Calculated properties

O atom elimination from MoOCl upon gas-phase electron capture to leave the MoCl⁻ anion; r2SCAN-D4//ωB97X-D3(BJ) (remark: not checked against measurements; a ground state's spin is unsure); thermodynamic energy threshold E_thr at 0 K: 5.11 eV